According to LAK on r2SCAN geometries, an O atom (neighbours Ga at 1.91 Å (which has 3 O), Zn at 1.95 Å (3 O), Zn at 2.06 Å (4 O), Zn at 2.14 Å (4 O); 2.7 Å from the defect) at an O vacancy (charge +1; the missing O was bonded to 2 Ga and 3 Zn; nearest metals Ga at 1.6 Å, Zn at 2.3 Å, Zn at 2.4 Å, Ga at 2.4 Å and Zn at 2.4 Å) in underdense amorphous InGaZnO4 of density 5.53 g/cm³ (remark: a learned potential made the glass; this form is never the stable one in HSE06) has an atomic s spin population ρ_s in the PAW sphere of 0.009 electrons and a p-orbital spin population in the atom's PAW sphere of 0.068 electrons.